Cr6CoRh in P-4m2 by DFT (r2SCAN) (remark: doubtful) -> calculated band gap 0.00 eV
Cm3CdO4 in R-3m by DFT (PBEsol) -> lattice parameter a 6.907 angstrom, c-axis lattice parameter 8.554 angstrom, volumetric mass density 12.94 g/cm^3, mean nearest-neighbour distance 2.451 angstrom
In<sub>8</sub>As<sub>7</sub>Sb in P-4m2, No. 115, +1.2% (001) biaxial strain by DFT (r2SCAN) -> average volume per atom 29.6 Å³ per atom
Nb<sub>8</sub>Co<sub>4</sub>SnSb<sub>3</sub> in Cm, No. 8 by DFT (PBEsol) -> N(E) within ~0.4 eV of E<sub>F</sub> 0.868 states/eV per atom